DFT results

* In3PO4 [P63], Li on In's site, in the growth that favours it most: r²SCAN with HSE06 band edges formation energy at the VBM for charge state 0 0.33 eV, formation energy at the VBM for charge state -2 2.90 eV
* Nb2Li8O9 [P-1], v_O center, 2i site, fractional coordinates 0.42, 0.36, 0.06, growth regime where this defect forms most readily: r²SCAN with HSE06 band edges (remark: further charges may be stable) formation energy at the VBM for charge state +2 -6.06 eV, formation energy at the VBM for charge state +1 -2.33 eV, formation energy at the VBM for charge state 0 1.97 eV
* Hf3Ni4Bi4 [I-42m], Hf vacancy, site 4d at 0 0.5 0.25, in the growth that favours it most: r²SCAN with HSE06 band edges (remark: further charges may be stable) formation energy at the VBM for charge state -1 2.99 eV, formation energy at the VBM for charge state -2 3.34 eV, formation energy at the VBM for charge state -3 3.64 eV, formation energy at the VBM for charge state -4 4.12 eV
* HgCd2Te2Se [Cmc21], N on Te's site, in the growth that favours it most: r²SCAN+rVV10 with HSE06 band edges formation energy at the VBM for charge state 0 4.24 eV, formation energy at the VBM for charge state -1 4.27 eV